formula  space group  system  theory  remark  result
SnReS2Se2  C2/m  -  r2SCAN+rVV10  doubtful: differences from other cells or methods may come from unequal k-meshes, smearings or other settings  largest on-site spin moment 1.829 μ_B
GdTlS2  R-3m  -  MS-B86bl  -  largest on-site spin moment 6.825 μ_B
AmOCl  P4/nmm  +0.75% uniaxial strain along [110]  AM05+U  -  largest on-site spin moment 6.116 μ_B
K2MnBr4  I4/mmm  -  DD-RSH-CAM  not the ground state  largest on-site spin moment 4.689 μ_B
Li2MgCoN2  R3m  -  HSEsol  not the ground state  largest on-site spin moment 2.485 μ_B
InMnGaCl6  P312  AFM stacking of FM (10-10) layers  r2SCAN  -  largest on-site spin moment 4.492 μ_B
Ca2MnI6  P-31m  at p = 1 GPa  r2SCAN+rVV10  -  largest on-site spin moment 4.475 μ_B
CrBrI2  Amm2  -  HSE06  not the ground state  largest on-site spin moment 3.144 μ_B
KMoOsO6  P312  -  SCAN  -  largest on-site spin moment 2.018 μ_B
KGeVCl6  C2  magnetic moments in a 90° spiral  PBEsol  -  largest on-site spin moment 1.905 μ_B
HfZrVS6  P312  -  rMGGAC  -  largest on-site spin moment 1.098 μ_B
GdCN2F  Cmcm  -  M05-2X  -  largest on-site spin moment 6.986 μ_B
C8H28F6N2O4V2  P-1  at 2 GPa  r2SCAN+D3(BJ)+SOC  -  largest on-site spin moment 1.030 μ_B; max. abs. orbital moment on a single atom 0.012 μ_B
LaCmBr3Cl3  P-6  uniaxial [11-20] strain of -1.5%  HSE06  -  largest on-site spin moment 6.788 μ_B
CrSiO3  Pmma  ferromagnetic alignment  vdW-DF2  -  largest on-site spin moment 3.575 μ_B
NpOSe  P4/nmm  uniaxial [100] strain of +2.4%  TASK  -  largest on-site spin moment 3.373 μ_B
CuCoP2O7  C2  at p = 16 GPa  r2SCAN  -  largest on-site spin moment 2.760 μ_B
ZrV3O8  Cm  -  HSE06  -  largest on-site spin moment 1.123 μ_B
Co2Pt  Cmcm  spins 90° spiral  r2SCAN  -  largest on-site spin moment 1.986 μ_B; energy referenced to the solution from a parallel initial spin alignment 230.6 meV per Co atom
BaIrGeO6  P312  ε_biax = -1% in the (0001) plane  HSE06  -  largest on-site spin moment 1.588 μ_B
Sr2CoGa2O6  C2/m  -  OFR2  -  largest on-site spin moment 2.600 μ_B
Mg3Mn3Se2Te4  P3m1  -  PBEsol+U+SOC  -  largest on-site spin moment 4.560 μ_B; max. abs. orbital moment on a single atom 0.011 μ_B
Sr2RuAlO6  Fm-3m  ε_biax = +2% in the (001) plane  r2SCAN  not the ground state  largest on-site spin moment 1.971 μ_B; total energy per atom referenced to zero strain 8.948 meV atom⁻¹; mean in-plane stress σ_∥ (positive = tensile) 6.274 GPa
NaPuCO5  P63/mmc  ε_biax = +3.6% in the (11-20) plane  r2SCAN  -  largest on-site spin moment 2.422 μ_B; total energy per atom referenced to zero strain 8.591 meV atom⁻¹; mean in-plane stress σ_∥ (positive = tensile) 2.768 GPa